Calculated properties

A Cl atom (bonded to Si, and to Mo of the surface) of intact adsorbed SiMe3Cl on adsorbate-free Mo(110) (adsorption density 0.89 nm⁻²) was studied in RPBE ΔSCF on r²SCAN+rVV10 geometries (remark: its lab check passed, but had no case like this; at best metastable, as a reacted form is lower), where its Cl 2p3/2 core-level binding energy (CLBE, Fermi-level reference, aligned to one measured peak) equals 200.06 eV.

Within r²SCAN+rVV10, trisilylamine adsorbed on fluorinated α-Al2O3(0001), with 15.3 bridging F per nm² (non-dissociative adsorption, θ = 0.73 nm⁻²) is found to have a shortest nonbonded distance from Si of the adsorbed species to F of the substrate surface of 3.22 Å.

Within harmonic transition-state theory on optB88-vdW//rev-vdW-DF2, the reaction OH* → H* + O* on Ni/Si-terminated NiSi(010) (axes b < a < c) (remark: the same calculation in rev-vdW-DF2 missed its lab check on barriers) is found to have a log10 of the forward rate coefficient in s⁻¹ at 200 °C of 3.2, a log10 of the forward rate coefficient in s⁻¹ at 300 °C of 4.8, a log10 of the forward rate coefficient in s⁻¹ at 400 °C of 5.9 and a log10 of the backward rate constant in site⁻¹ s⁻¹ at 300 °C and unit coverages of -0.1.

Within r2SCAN, the Cr interstitial in tetragonal barium titanate (remark: the perfect host is probably unstable at 0 K; a lower state may be missing) is found to have a μ_Cr in the PAW sphere at defect charge state q = +4 of 1.70 μB, a μ_Cr in the PAW sphere at defect charge state q = +3 of 2.43 μB and a μ_Cr in the PAW sphere at defect charge state q = +2 of 3.09 μB.

Within PBEsol on HSE06 geometries, the H interstitial in h-boron nitride (P63/mmc, no. 194) (at the measured lattice, charge 0, spin 1/2, about C3v symmetry, nucleus: B with 1 H at 1.37 Å and 3 N at 1.48 Å, 1.37 Å from the atom with the most spin) (remark: this charge is never the stable one) is found to have an a_iso(¹¹B) of -17.0 MHz, a dipolar hyperfine coupling T of ¹¹B (A∥ = a_iso + 2T) of 8.22 MHz, an e²qQ/h for ¹¹B of 1.63 MHz and a net spin within the atom's Voronoi cell of 0.031 electrons.

Within ωB97X-D3(BJ), gaseous CuCp(C2H4) (name: (cyclopentadienyl)(ethylene)copper) is found to have a Cu partial atomic charge (Hirshfeld) of 0.43 e, a Hirshfeld fragment charge of Cp of -0.39 e and a net charge on the bound ethylene molecule from Hirshfeld population analysis of -0.04 e.

The reaction HfCl4 → HfCl3* + Cl* on wurtzite-phase ZnO(0001) hydroxylated to a coverage of 5.6 bridge-bonded OH per nm² (1.08 nm² supercell) was studied in r²SCAN+rVV10 (remark: this method missed its lab check on barriers; the polar slab has an unscreened field), where its TS energy relative to separated reactants equals -3.34 eV.

Within ωB97X-D3(BJ), the gas-phase reaction HN(CH3)2 + cyclo[OSiH2OSiH2OSiH2] → CH3N(CH3)SiH2OSiH2OSiH2OH (second reactant: a molecular model of a siloxane ring of three Si; surface modeled: silica) is found to have a reaction-centre Si charge in the product by Hirshfeld partitioning of 0.45 e.

the gas-phase reaction GeMe3(NC4H8) → GeMe3 + NC4H8 (NC4H8: pyrrolidino) was studied in a collision-limit estimate on r²SCAN-D4//PBE0-D3(BJ) (remark: not checked against measurements), where its log10(k∞,max/s⁻¹) at 200 °C equals -11.5, its log10(k∞,max/s⁻¹) at 300 °C equals -6.0 and its log10(k∞,max/s⁻¹) at 400 °C equals -2.2.

Within HSE06-D3(BJ)//r²SCAN+rVV10 with a CCSD(T) cluster correction, the reaction O-SiHMe2* + H → O-SiHMe(CH2)* + H2 (hydrogen abstraction by a radical; following O-H* + SiH2Me2 → O-SiHMe2* + H2; the grafted Si is bonded to one O of the surface) on (101) face of α-cristobalite (SiO2) bearing 4.9 single silanols (≡Si–OH) per square nanometre (1.63 nm² supercell) (remark: not checked against measurements) is found to have a net energy change from isolated reactants to isolated products of -0.07 eV, a reaction energy from isolated reactants to adsorbed products (before desorption) of -0.09 eV and a desorption energy of the gas-phase product of 0.02 eV.

Y at the Si position in β-silicon nitride (charge-state-specific ground-state geometry) was studied in HSE06 (remark: the supercell may bias an open shell's anisotropy; not checked against measurements), where its ε(0/-1) − E_VBM at ΔV/V = -1.5% (hydrostatic) equals 0.649 eV, its ε(0/-1) − E_VBM at ΔV/V = +1.5% (hydrostatic) equals 0.644 eV, its (0/-1) charge transition level above the VBM at +2% biaxial strain in the (001) plane equals 0.766 eV, its CTL (0/-1) from the valence band edge at -1% strain, [100] uniaxial loading, most favourable orientation equals 0.640 eV and its CTL (0/-1) from the valence band edge at +1% strain, [100] uniaxial loading, most favourable orientation equals 0.678 eV.

Sb on Ga's site in zinc-blende GaAs (F-43m) (charge 0, atom: As with 3 Ga at 2.47 Å and 1 Sb at 2.69 Å, 2.7 Å from the defect) was studied in PBEsol ΔSCF on r²SCAN geometries (remark: such values missed their lab check; one k-point can split like atoms by about 0.3 eV), where its ΔBE(As 3d) vs. defect-free bulk equals 0.15 eV.

Hf0.5Zr0.5O2 (polar orthorhombic, No. 29) doped with Ge and Ti on 6.25% and 6.25% of the cation sites respectively (at zero stress, single quasirandom Hf14Zr14Ge2Ti2O64 supercell without domain walls, tensor axes: 1 long axis, 3 along P (P = 0 in fluorite)) was studied in HSE06 (remark: not checked against measurements; the polar phase is strongly distorted; functionals disagree widely), where its 33 component of the piezoelectric stress tensor e equals -3.11 C/m2.

Within LAK ΔSCF on r²SCAN geometries, an O atom (neighbours In at 2.04 Å (which has 5 O), In at 2.11 Å (6 O), In at 2.12 Å (6 O); 2.55 Å from the defect) at an O vacancy holding one H (charge -1; as H on metal; the missing O was bonded to 1 In and 2 Ga; nearest metals Ga at 1.7 Å, Ga at 1.9 Å, In at 2.0 Å, In at 3.2 Å and Ga at 3.2 Å) in amorphous In-Ga oxide (In:Ga = 3:1) (remark: not checked against measurements; a learned potential made the glass; it may ionize in a larger cell; metals trap two of the electrons, and in HSE06 such forms are almost never as stable as charge +1; without the cell's charged background, about 0.2 eV higher per unit of positive charge) is found to have a ΔBE(O 1s) relative to the O mean in the defect-free film of -0.30 eV.

an O vacancy holding one H in amorphous In-Ga oxide (In:Ga = 1:2) was studied in r2SCAN (remark: a learned potential made the glass; not checked against measurements), where its σ(E_a,min) over sites for a single metal-to-metal H hop, q = +1 equals 0.73 eV and its site-to-site standard deviation of the minimum single-hop barrier from metal-bound H to a hydroxyl, q = +1 equals 0.22 eV.

Within r²SCAN+rVV10, wurtzite Al0.67Sc0.33N with Mg on 2.08% of the cation sites and O on 2.08% of the anion sites (stress-free, one quasi-random Al31Sc16MgN47O cell) is found to have an average volume per cation of 23.06 Å^3, a c/a ratio of 1.527 and a mean dimensionless internal parameter, u of 0.3960.

the As + Pd system (two neutral atoms in free space) (lowest electronic state identified) was studied in scalar-relativistic r²SCAN, where its HOMO energy at 2.2 Å equals -5.07 eV.

Within HSE06, Mg at the Si position in beta-silicon carbide is found to have an emission bandwidth at 300 K for electron capture by a center of charge -1 of 0.44 eV.

Within r²SCAN-D4//ωB97X-D3(BJ), the gas-phase dissociative ionization e⁻ + Se(CF3)2 → Se(CF3) + CF3⁺ + 2 e⁻ (remark: not checked against measurements) is found to have a thermochemical threshold at 0 K of 11.69 eV.

Ga–O bond cleavage in the gallium silicate cluster model [Ga(OH)3–OSi(OH)3]⁻ by aqueous H3PO4 (explicit solvation by 3 further H2O, 1 mol dm⁻³ etchant, mechanism in which the metal first coordinates the new ligand) was studied in PBE0-D3(BJ)/SMD//B3LYP-D4 (remark: this method missed its lab check; the change with temperature is unreliable; the metal has fewer neighbors than in many solids, so may react far more easily than its film; the metal may hold too few waters; ωB97M-V's barriers on metals are below measured ones; forms with a further bridge, which can be much lower, were left out), where its log10 of the per-bond transition state theory rate in s⁻¹ at 80 °C in 1 M etchant equals 7.9 and its log10 of the per-bond transition state theory rate in s⁻¹ at 160 °C in 1 M etchant equals 8.9.

Rh at the Si position in sinoite (disilicon dinitride oxide) was studied in r²SCAN with HSE06 band edges (remark: less sure for a partly filled d or f shell; the host's gap may be too narrow), where its (0/+) charge transition level above the VBM equals 1.67 eV, its donor ionization energy (0/+) equals 4.95 eV, its acceptor ionization energy (−/0) equals 3.06 eV, its (−/0) charge transition level below the CBM equals 3.55 eV, its (2−/−) charge transition level above the VBM equals 4.33 eV and its (2−/−) charge transition level below the CBM equals 2.28 eV.

the gas-phase DEA channel MoO2Cl(OH) + e⁻ → MoO2Cl⁻ + OH was studied in PBE0-D3(BJ)//ωB97X-D3(BJ) (remark: not checked against measurements; a ground state's spin is unsure), where its thermochemical threshold at 0 K equals 2.04 eV.

Within r²SCAN+rVV10, tricarbonyl(1,3-cyclohexadiene)ruthenium adsorbed on TiN(111), with a full layer of NH in the places of the next N (coverage 1.08 per nm², intact) (remark: an idealized termination) is found to have a net Bader charge of the adsorbate of -0.02 e and a ΔΦ of 0.26 eV.

Within transition-state theory on rev-vdW-DF2//r²SCAN+rVV10, MoO2Cl2 adsorbed on a full inhibitor layer of acetylacetone (enol) (bound by Hacac → C5H7O2* + ½ H2; 2.5 per nm²) on bare Ru(0001) (1.57 nm² cell, gas at 10 Pa) (remark: not checked against measurements; with estimated vibrations) is found to have a common logarithm of the fraction of sites occupied by the intact molecule at equilibrium at 400 °C, disregarding reactions of -8.5.

Al substituting for Co at the CoAl(110)/Si-terminated 3C-SiC(111) coincidence interface (0.90 nm² per antisite atom, 8:11 surface unit cells, rotation angle 12.4°, misfit strains of 3.1% and -3.3% taken up by SiC) was studied in r2SCAN (remark: this method missed its lab check; an idealized interface, with no sites tried inside the SiC; the host has moments that may be an artifact; may not be fully relaxed; the interface was relaxed in a higher electronic state), where its Rice–Wang change in the work of separation per antisite atom on the CoAl fracture surface (negative if embrittling) equals -0.79 eV and its ΔW_sep per area (antisite on the CoAl fracture surface) equals -0.14 J m-2.

Within scalar-relativistic r²SCAN, the Sn + Sn system (two neutral atoms in free space) (lowest state found, V(r)/(Z_1Z_2e²/4πε_0r)) (remark: not checked against measurements) is found to have a screening function at an interatomic distance of 2.4 Å of -0.000133.

Within r²SCAN + Boltzmann transport with electron-phonon scattering, copper (Fm-3m, no. 225) is found to have a phonon-limited electrical resistivity at 295 K of 1.66 μΩ-cm and a λ_mfp at 295 K, from ρλ/ρ_e-ph of 39.5 nm.

Within rev-vdW-DF2, Ru_W in W(100) (site depth 4.6 Å) is found to have a z(Ru) − z(top atoms of clean surface) of -4.67 Å, a distance of Ru from the ideal lattice position of 0.02 Å, a r(Ru–nearest W) of 2.75 Å, an atoms-in-molecules (AIM) charge of ruthenium of -0.66 e and a maximum host-atom displacement Δr_max of 0.04 Å.

an isolated pair of neutral Sc and Br atoms (lowest electronic state found, spin-unrestricted) was studied in scalar-relativistic r²SCAN, where its number of unpaired electrons (n_α − n_β) at r = 2 Å equals 2 and its number of unpaired electrons (n_α − n_β) at r = 2.2 Å equals 2.

the gas-phase reaction MoCp(allyl)(CO)2 + NH3 → MoCp(NH2)(CO)2 + propene was studied in r²SCAN-D4//PBE0-D3(BJ) (remark: not checked against measurements; the barrier from the reactants' complex may be much higher), where its enthalpy of activation at 298 K (one step, relative to separated reactants) equals 95.3 kJ/mol.

Within harmonic transition-state theory on r²SCAN+rVV10//rev-vdW-DF2, surface decomposition of TaI5* to TaI4* + I* on the Al termination of Al3Ta(110) (remark: the same calculation in rev-vdW-DF2 missed its lab check on barriers) is found to have a log10 of the forward rate coefficient in s⁻¹ at 200 °C of 8.8, a log10 of the forward rate coefficient in s⁻¹ at 300 °C of 9.4, a log10 of the forward rate coefficient in s⁻¹ at 400 °C of 9.9, a log10 of the backward rate constant in site⁻¹ s⁻¹ at 300 °C and unit coverages of -1.7 and a base-10 logarithm of the reactive sticking coefficient at 300 °C of 0.0.

Within HSE06 on r²SCAN+rVV10 geometries, w-AlN:In with In at 8.33% of cation sites (no applied stress, one quasirandom Al44In4N48 supercell, single-domain homogeneous reversal by way of the h-BN-type structure) (remark: not checked against measurements) is found to have a polarization switching barrier of 265.7 meV per formula unit.